Computed values

formula  system  functional  result
diamond (C)  Au at a substitutional site ($\mathrm{Au_{C}}$), charge +2, spin 1/2, about C3v symmetry, nucleus: C with 4 C at 1.53 to 1.57 Å, 2.56 Å from the atom with the most spin, mean of 6 alike  PBEsol on HSE06 geometries  isotropic ¹³C hyperfine coupling a 3.96 MHz; axial ¹³C hyperfine coupling b (A∥ = a + 2b) 1.15 MHz; net spin on the atom (in its Voronoi cell) 0.008 electrons
4H-CSi  Be-Cl pair ($\mathrm{Be_{Si}}$–$\mathrm{Cl_{C}}$), 4H polytype, charge 0, spin 1/2, on the hexagonal site of C and the quasi-cubic site of Si, about C1 symmetry, nucleus: C with 4 Si at 1.83 to 1.90 Å, 1.83 Å from the atom with the most spin, the higher in isotropic coupling's size of 2 such  HSE06  isotropic ¹³C hyperfine coupling a 25.9 MHz; axial ¹³C hyperfine coupling b (A∥ = a + 2b) 2.14 MHz; net spin on the atom (in its Voronoi cell) 0.032 electrons; net s spin on the atom (in its PAW sphere) 0.003 electrons; net p spin on the atom (in its PAW sphere) 0.005 electrons